Calculated properties

formula  system  functional  remark  result
H interstitial in 1:1:2 (In:Ga:Zn) amorphous In-Ga-Zn oxide  independent structural model 3 with 162 atoms  DFT-HSE06  a learned potential made the glass; the activation energy is too high, to judge by measurements  migration energy for long-range transport measured from the global-minimum site, charge state +1 1.04 eV
O vacancy in amorphous Ga–Zn–O with a cation ratio Ga:Zn of 1:1  independent structural model 4 with 162 atoms  HSE06 (relaxed in HSE06)  a learned potential made the glass; not checked against measurements; corrected for the glass's own relaxation  migration energy for long-range transport measured from the global-minimum site, charge state +2 1.98 eV
V_O in a-In-Ga-Zn-O (In:Ga:Zn = 3:1:1)  sample-averaged  HISS  a learned potential made the glass; not checked against measurements  migration energy for long-range transport measured from the global-minimum site, charge state +2 1.53 eV
an O vacancy in amorphous In-Ga-Zn oxide (In:Ga:Zn = 1:4:1)  174-atom sample no. 6  HSE06 (relaxed in HSE06)  a learned potential made the glass; not checked against measurements; the highest saddle's energy is only estimated  migration energy for long-range transport measured from the global-minimum site, charge state +2 1.70 eV
O vacancy in amorphous In–Ga–O with a cation ratio In:Ga of 2:1  independent structural model 3 with 180 atoms  HSE06 (relaxed in HSE06)  a learned potential made the glass; not checked against measurements  migration energy for long-range transport measured from the global-minimum site, charge state +2 1.35 eV
hydrogen interstitial in low-density a-InGaZnO<sub>4</sub> with a density of 5.24 g cm⁻³  independent structural model 1 with 168 atoms  DD-PBE0  a learned potential made the glass; the activation energy is too high, to judge by measurements  migration energy for long-range transport measured from the global-minimum site, charge state +1 1.23 eV
oxygen vacancy in amorphous Ga<sub>2</sub>O<sub>3</sub>  independent structural model 8 with 180 atoms  DFT-HSE06  a learned potential made the glass; not checked against measurements  migration energy for long-range transport measured from the global-minimum site, charge state +2 1.36 eV
H interstitial in 1:3:2 (In:Ga:Zn) amorphous In-Ga-Zn oxide  independent structural model 2 with 168 atoms  DFT-HSE06  a learned potential made the glass; the activation energy is too high, to judge by measurements  migration energy for long-range transport measured from the global-minimum site, charge state +1 1.38 eV
an O vacancy in amorphous In-Zn oxide (In:Zn = 1:1)  162-atom sample no. 3  HSE06 (relaxed in HSE06)  a learned potential made the glass; not checked against measurements  migration energy for long-range transport measured from the global-minimum site, charge state +2 1.03 eV
an O vacancy in amorphous In-Ga oxide (In:Ga = 1:2)  180-atom sample no. 6  DD-PBE0  a learned potential made the glass; not checked against measurements; corrected for the glass's own relaxation  migration energy for long-range transport measured from the global-minimum site, charge state +2 1.67 eV
H interstitial in 5:1:3 (In:Ga:Zn) amorphous In-Ga-Zn oxide  independent structural model 3 with 168 atoms  HSE06 (relaxed in HSE06)  a learned potential made the glass; the activation energy is too high, to judge by measurements  migration energy for long-range transport measured from the global-minimum site, charge state +1 1.40 eV
interstitial H in amorphous In-Zn oxide (In:Zn = 5:1)  174-atom sample no. 2  DD-PBE0  a learned potential made the glass; the activation energy is too high, to judge by measurements  migration energy for long-range transport measured from the global-minimum site, charge state +1 1.17 eV
O vacancy in amorphous Ga–Zn–O with a cation ratio Ga:Zn of 1:2  independent structural model 1 with 156 atoms  DD-PBE0  a learned potential made the glass; not checked against measurements  migration energy for long-range transport measured from the global-minimum site, charge state +2 1.58 eV
V_O in a-In-Ga-Zn-O (In:Ga:Zn = 3:1:2)  independent structural model 2 with 168 atoms  HISS  a learned potential made the glass; not checked against measurements  migration energy for long-range transport measured from the global-minimum site, charge state +2 1.37 eV
hydrogen interstitial defect in a-Ga-Zn-O, Ga/Zn = 5/1  independent structural model 3 with 174 atoms  DFT-r2SCAN  a learned potential made the glass; the activation energy is too high, to judge by measurements  migration energy for long-range transport measured from the global-minimum site, charge state +1 1.45 eV
O vacancy in amorphous In–Ga–O with a cation ratio In:Ga of 1:1  independent structural model 3 with 180 atoms  DD-PBE0  a learned potential made the glass; not checked against measurements; the highest saddle's energy is only estimated; corrected for the glass's own relaxation  migration energy for long-range transport measured from the global-minimum site, charge state +2 1.73 eV
hydrogen interstitial defect in a-In-Ga-O, In/Ga = 1/5  independent structural model 6 with 180 atoms  HISS  a learned potential made the glass; the activation energy is too high, to judge by measurements  migration energy for long-range transport measured from the global-minimum site, charge state +1 1.67 eV
H interstitial in 2:1:2 (In:Ga:Zn) amorphous In-Ga-Zn oxide  independent structural model 4 with 161 atoms  HSE06 (relaxed in HSE06)  a learned potential made the glass; the activation energy is too high, to judge by measurements; corrected for the glass's own relaxation  migration energy for long-range transport measured from the global-minimum site, charge state +1 1.30 eV
H interstitial in 3:2:1 (In:Ga:Zn) amorphous In-Ga-Zn oxide  independent structural model 2 with 174 atoms  DFT-r2SCAN  a learned potential made the glass; the activation energy is too high, to judge by measurements  migration energy for long-range transport measured from the global-minimum site, charge state +1 1.11 eV
O vacancy in amorphous Ga–Zn–O with a cation ratio Ga:Zn of 1:5  independent structural model 6 with 150 atoms  DFT-r2SCAN  a learned potential made the glass; not checked against measurements; corrected for the glass's own relaxation  migration energy for long-range transport measured from the global-minimum site, charge state +2 1.22 eV
interstitial H in amorphous In-Ga-Zn oxide (In:Ga:Zn = 2:2:1)  168-atom sample no. 2  HISS  a learned potential made the glass; the activation energy is too high, to judge by measurements  migration energy for long-range transport measured from the global-minimum site, charge state +1 1.84 eV
an O vacancy in amorphous In-Ga-Zn oxide (In:Ga:Zn = 2:1:3)  162-atom sample no. 1  HISS  a learned potential made the glass; not checked against measurements; corrected for the glass's own relaxation  migration energy for long-range transport measured from the global-minimum site, charge state +2 1.75 eV
O vacancy in amorphous In–Ga–O with a cation ratio In:Ga of 3:1  sample-averaged  HISS  a learned potential made the glass; not checked against measurements  migration energy for long-range transport measured from the global-minimum site, charge state +2 1.65 eV
H interstitial in 2:3:1 (In:Ga:Zn) amorphous In-Ga-Zn oxide  sample-averaged  DFT-HSE06  a learned potential made the glass; the activation energy is too high, to judge by measurements  migration energy for long-range transport measured from the global-minimum site, charge state +1 1.43 eV